DFT results

Task: estimate the DFT (r2SCAN) result for ordered C-for-Al substitution (1 per 8 Al sites) in aluminium nitride (AlN) (space group P6_3mc) (wurtzite, charge-neutral Al7CN8 supercell, space group P3m1, uniaxial tension along [0001], other stress components relaxed) (remark: run without spin, though a magnetic state lies lower at the highest stress).
Answer: length of the most stretched C–N bond at 8.1% tensile strain 1.716 Å and length of the most stretched C–N bond at 8.4% tensile strain 1.769 Å

Task: estimate the PBE0-D3(BJ)//ωB97X-D3(BJ) result for the gas-phase dissociative electron attachment e⁻ + HfCp(NMe2)3 → HfCp(NMe2)2⁻ + NMe2 (remark: not checked against measurements).
Answer: thermochemical threshold at 0 K 3.72 eV

Q: What does r²SCAN ΔSCF on r²SCAN+rVV10 geometries give for an N atom (in C5H15N2Si; bonded to 2 C and Si) of the adsorbed product of the step O-H* + SiMe2(NMe2)2 → O-SiMe(NMe2)2* + CH4 on amorphous SiO2 with 4.1 OH per nm² (coverage 0.69 per nm²) (remark: not checked against measurements; one small patch, and a learned potential made the glass; the surface is metastable, as it has a lower form; the product may have lower forms)?
A: The N 1s BE shift referenced to N attached to 2 C and one Si in BDMADMS vapor is 0.27 eV, the initial-state N 1s CLS (ref.: N bonded to 2 C and Si in gas-phase BDMADMS) is 0.90 eV and the final-state contribution to the N 1s binding-energy shift relative to N bonded to 2 C and Si in gas-phase SiMe2(NMe2)2 is -0.63 eV.

Task: estimate the r²SCAN + defect scattering theory result for the Si_Al defect in titanium trialuminide (Al3Ti) (space group I4/mmm) (Al sublattice 4d, Strukturbericht D0_22) (remark: not checked against measurements).
Answer: Δρ_0,avg/c in the dilute limit 1.30 μΩ cm per at.%, residual resistivity increase per at.% of defects along [100], dilute limit 1.19 μΩ cm per at.% and c-axis residual resistivity per atomic percent in the dilute limit 1.52 μΩ cm per at.%